Simulation summary

According to PET-OMat-S+D3(BJ) (machine-learned potential), TiSiC₂ (P3m1, no. 156) has a bulk modulus K of 183 GPa. According to DFT-PBE, Sr₂HfRuO₆ (strontium hafnium ruthenium oxide) (I4/m, no. 87) (-1.2% [110] uniaxial strain) has a magnetization M of 0.20 Bohr magnetons per atom. According to DFT-PBEsol, TaHf₂C₃ (tantalum hafnium carbide) (P3̄m1, no. 164) has a basal-plane resistivity scaling figure of merit (ρ_0λ) of 13.39 10⁻¹⁶ Ω m², a (ρλ)_c of 13.72 10⁻¹⁶ Ω m², a VRH Poisson's ratio of 0.200, a speed of sound (longitudinal, polycrystalline) of 6.496 km/s, a polycrystalline shear wave velocity of 3.979 km/s and a Debye temperature Θ_D from the average sound velocity of 575.3 K. At the PET-OMat-S (machine-learned potential) level, Li₂FeCoO₄ (lithium iron cobalt oxide) (I4̄m2, no. 119) shows a volume of 9.0 A^3/atom.